Simulation summary

r2SCAN meta-GGA predicts that (100) cleavage through a layer of interstitial O in titanium nitride (TiN) (Fm-3m) (O sheet, 2.79 per nm² or 1 per 4 primitive cells of the plane, charge-balanced cell, separation between atomic planes 2.12 Å apart, outermost atoms Ti and N on either side) has a traction at a rigid opening displacement of 2.2 Å of 2.97 GPa.
r2SCAN meta-GGA gives cleavage through a sheet of Li on Mo sites in the (100) plane of Mo (Im-3m) (2.52 Li per nm² or 1 per 4 primitive cells of the plane, neutral cell, cut between atomic planes 1.58 Å apart) (remark: r2SCAN probably overstates the clean faces' magnetism) a traction at a rigid opening displacement of 2.2 Å of 10.5 GPa.
r²SCAN+rVV10 predicts that cleavage on the (0001) plane of SnS2 (P-3m1) (1T polytype, cut between atomic planes 3.03 Å apart, with S outermost on both sides) has a traction at a rigid opening displacement of 1.05 Å of 1.18 GPa, a traction at a rigid opening displacement of 1.4 Å of 0.95 GPa, a traction at a rigid opening displacement of 1.9 Å of 0.65 GPa, a traction at a rigid opening displacement of 2.6 Å of 0.37 GPa and a traction at a rigid opening displacement of 3.6 Å of 0.21 GPa.
r2SCAN meta-GGA predicts that cleavage along the (100) plane of aluminum antimonide (AlSb) (F-43m) (cleavage between adjacent Al and Sb planes spaced 1.54 Å apart) has a traction at a rigid opening displacement of 0.15 Å of 6.52 GPa, a traction at a rigid opening displacement of 0.3 Å of 11.9 GPa, a traction at a rigid opening displacement of 0.45 Å of 16.0 GPa, a traction at a rigid opening displacement of 0.6 Å of 18.8 GPa, a traction at a rigid opening displacement of 0.8 Å of 20.7 GPa and a traction at a rigid opening displacement of 1.05 Å of 18.7 GPa.